We ran r2SCAN meta-GGA on akimotoite (MgSiO3) (R-3) and found that its absorption edge at α = 10 μm⁻¹ is 7.899 eV, its reflectivity R(λ = 589 nm) is 6.882 %, its refractive index at 589 nm is 1.711, its extinction coefficient at 589 nm is 0.000, its refractive index at 193 nm is 1.880 and its extinction coefficient at 193 nm is 0.000. Experiment gives MgSiO3 (clinoenstatite) a refractive index of 1.66 (at 589 nm, single value).
We ran r2SCAN meta-GGA on ordered Cd0.5Mg0.5Se0.75Te0.25 (P3m1, #156) and found that its absorption edge at α = 10 μm⁻¹ is 3.145 eV, its reflectivity R(λ = 589 nm) is 20.00 %, its refractive index at 589 nm is 2.614, its extinction coefficient at 589 nm is 0.086, its refractive index at 193 nm is 1.936 and its extinction coefficient at 193 nm is 1.776.
We ran DFT (PBEsol) on BiLi3Se4 (I-42m, #121) and found that its absorption edge at α = 10 μm⁻¹ is 0.979 eV, its reflectivity R(λ = 589 nm) is 23.85 %, its refractive index at 589 nm is 2.051, its extinction coefficient at 589 nm is 1.210, its refractive index at 193 nm is 2.349 and its extinction coefficient at 193 nm is 1.390.
We ran r2SCAN meta-GGA on Cd2PbRb2Se4 (C2/m, #12) (at 2 GPa) and found that its absorption edge at α = 10 μm⁻¹ is 2.897 eV, its reflectivity R(λ = 589 nm) is 23.38 %, its refractive index at 589 nm is 2.872, its extinction coefficient at 589 nm is 0.006, its refractive index at 193 nm is 1.769 and its extinction coefficient at 193 nm is 1.756.
We ran DFT (PBEsol) on Sn2CaTe3 (P-3m1, #164) and found that its absorption edge at α = 10 μm⁻¹ is 1.349 eV, its reflectivity R(λ = 589 nm) is 58.07 %, its refractive index at 589 nm is 5.601, its extinction coefficient at 589 nm is 3.139, its refractive index at 193 nm is 1.077 and its extinction coefficient at 193 nm is 1.611.
When Bi2LaO4Cl (P4/mmm, #123) (+1% biaxial strain in the (001) plane, other dimensions held) is calculated with r2SCAN meta-GGA, the absorption edge at α = 10 μm⁻¹ is 3.737 eV, the reflectivity R(λ = 589 nm) is 17.94 %, the refractive index at 589 nm is 2.469, the extinction coefficient at 589 nm is 0.040, the refractive index at 193 nm is 2.424 and the extinction coefficient at 193 nm is 1.853.
When chalcopyrite CuBSe2 (-0.5% biaxial strain in the (100) plane) is calculated with HSE06 hybrid DFT, the absorption edge at α = 10 μm⁻¹ is 3.670 eV, the reflectivity R(λ = 589 nm) is 23.05 %, the refractive index at 589 nm is 2.847, the extinction coefficient at 589 nm is 0.000, the refractive index at 193 nm is 2.147 and the extinction coefficient at 193 nm is 1.876.
We ran HSE06 hybrid DFT on Mg2Ga2O5 (P63/mmc) (on the lattice of Mg2In2O5) and found that its absorption edge at α = 10 μm⁻¹ is 3.451 eV, its reflectivity R(λ = 589 nm) is 10.24 %, its refractive index at 589 nm is 1.941, its extinction coefficient at 589 nm is 0.000, its refractive index at 193 nm is 2.006 and its extinction coefficient at 193 nm is 0.444.